Calculated properties

crystal	symmetry	case	functional	remark	longitudinal stress in uniaxial tension (+) or compression (−) [GPa]
NiAs-type SnCu	P6₃/mmc	+2% uniaxial strain along [0001]	LDA	doubtful	2.609